DFT results

r²SCAN+rVV10 run on hydroxylated α-cristobalite SiO2(101) with 4.9 single silanols per nm², reaction O-Hf(MeCp)2(OMe)* + NH3 → O-Hf(MeCp)2(NH2)* + MeOH (co-reactant's ligand exchange; following O-H* + Hf(MeCp)2Me(OMe) → O-Hf(MeCp)2(OMe)* + CH4; the grafted Hf is bonded to one O of the surface), 1.63 nm² slab cell finished: ZPE(TS) − ZPE(adsorbed state) = -0.01 eV, change in the transition-state energy on including ZPE, versus separated reactants = 0.10 eV, zero-point energy correction to the adsorption energy before reaction = 0.11 eV, ZPE correction to the reaction energy, separated reactants → separated products = -0.01 eV
r²SCAN+rVV10 run on Si(111) terminated by one H atom per outermost Si atom, reaction Si-H* + SiMe3(NMe2) → Si-SiMe3* + HNMe2 (ligand exchange on a hydrogen-ended surface), 1.15 nm² slab cell finished: ZPE(TS) − ZPE(adsorbed state) = 0.10 eV, change in the transition-state energy on including ZPE, versus separated reactants = 0.10 eV, zero-point energy correction to the adsorption energy before reaction = 0.00 eV, ZPE correction to the reaction energy, separated reactants → separated products = 0.11 eV